Calculated properties

Calculations on the reaction ZnEt2 → ZnEt* + Et* (dissociative adsorption) on bare AlN(10-10) (0.93 nm² cell) with rev-vdW-DF2//r²SCAN+rVV10 (remark: not checked against measurements) yield an overall reaction energy, from the separated reactants to the product of -2.47 eV.
Calculations on a free-standing (101) film of 8 cation layers cut from polar orthorhombic (Pca21) ZrO2 (polar axis c, with 3 NH3 taken up on each face per 37 Å² cell) with r²SCAN+rVV10 (remark: not checked against measurements; includes the effect of the field from its faces' net charge; the bare film is only metastable; it may have no barrier to the lower form; only metastable) yield an energy of adsorption on the initially bare film, per NH3 (negative when energetically favoured) of -1.165 eV.